{"compound": "HfZrAuN", "space_group": "Cmcm", "method": "r2SCAN", "field gradient Vzz (Hf) [×10²¹ V/m²]": -3.09, "field gradient's asymmetry (Hf)": 0.66, "quadrupole coupling size (Hf) [MHz]": 252, "highest NQR line (Hf) [MHz]": 51.4}
{"compound": "FeRh4AgGa2", "space_group": "P4/mmm", "method": "r2SCAN + spin-orbit coupling", "orbital moments (spins along c, Fe) [μB]": 0.059, "orbital moments (spins along c, Rh) [μB]": 0.020, "orbital moments (spins along a, Fe) [μB]": 0.053, "orbital moments (spins along a, Rh) [μB]": 0.026}
{"compound": "TiIr3B4", "space_group": "P63/m", "method": "r2SCAN", "field gradient Vzz (Ir) [×10²¹ V/m²]": 11.1, "field gradient's asymmetry (Ir)": 0.97}
{"compound": "Ag2MgGeO4", "space_group": "I-4", "system": "Al_Ge defect, atomic chemical potentials pinned by the products of host decomposition", "method": "r2SCAN with HSE06 band edges", "formation energy with Fermi level at valence band top (charge 0) [eV]": 1.48, "formation energy with Fermi level at valence band top (charge -1) [eV]": 2.67}
{"compound": "zinc-blende ZnS", "space_group": "F-43m", "system": "Cl_S defect, at the allowed chemical potentials that minimize its formation energy", "method": "r2SCAN with HSE06 band edges", "formation energy with Fermi level at valence band top (charge -1) [eV]": 5.28}
{"compound": "U2Ni21B6", "space_group": "Fm-3m", "method": "r2SCAN", "lowest plasmon [eV]": 16.69}
{"compound": "sillenite Bi12SiO20(110) covered by fcc Cu(110)", "method": "r2SCAN+rVV10 with HSE06 band edges", "remark": "this method failed a lab check: a barrier's change between two metals on one substrate", "electron barrier [eV]": 0.98}
{"compound": "LaIr2Al9", "space_group": "I41/amd", "system": "193Ir Mössbauer parameters", "method": "r2SCAN", "quadrupole splitting (Ir) [mm/s]": 1.97, "field gradient Vzz (Ir) [×10²¹ V/m²]": 11.8, "field gradient's asymmetry (Ir)": 0.72}
{"compound": "amorphous Fe71B22W7", "method": "r2SCAN", "remark": "a learned potential made the glass", "Young's modulus [GPa]": 170.868}
{"compound": "iron palladium", "space_group": "P4/nmm", "measured": "FePd (L1_0): magnetic anisotropy constant 1.8 MJ/m³ (298 K, uniaxial constant Ku)", "method": "r2SCAN + spin-orbit coupling", "magnetic anisotropy constant [MJ/m³]": 0.67, "magnetic anisotropy energy [meV per magnetic atom]": 0.12, "magnetic anisotropy field [T]": 1.2, "magnetic hardness parameter": 0.64, "bound on the energy product [kJ/m³]": 416}
{"compound": "TiPtCu2", "space_group": "P21/m", "method": "r2SCAN", "field gradient Vzz (Pt) [×10²¹ V/m²]": 11.7, "field gradient's asymmetry (Pt)": 0.24}
{"compound": "MgMnHfS4", "space_group": "Imma", "method": "r2SCAN + spin-orbit coupling", "magnetic anisotropy constant [MJ/m³]": 0.017, "magnetic anisotropy energy [meV per magnetic atom]": 0.015}
{"compound": "TaN on In2AsP(110)", "method": "r2SCAN", "interface energy [J/m²]": 0.56}
{"compound": "Ni2AuZn4", "space_group": "I4/mmm", "method": "r2SCAN", "field gradient Vzz (Au) [×10²¹ V/m²]": 19.6, "field gradient's asymmetry (Au)": 0.00}
{"compound": "BaCaAl2", "space_group": "C2/m", "method": "r2SCAN", "cohesive energy [eV/atom]": 3.07, "states at Fermi level [per eV per atom]": 0.29, "unenhanced Sommerfeld coefficient [mJ/(mol K²)]": 2.76, "density [g/cm³]": 2.57}
{"compound": "orthorhombic bismuth selenide", "space_group": "Pnma", "method": "r2SCAN + spin-orbit coupling", "remark": "The undoped crystal's own electrons and holes change the coefficient by 10 μV/K or more up to 10¹⁸ per cm³ at 600 K and up to 10¹⁹ at 900 K, and the second set's often at heavier doping and lower temperature too. Those values, of which some even have their sign reversed, hang on the gap, and on giving electrons and holes the same relaxation time. r2SCAN usually makes a gap too narrow. HSE06 gives these bands a gap of 0.99 eV", "undoped Seebeck coefficient (c, 900 K) [μV/K]": -124}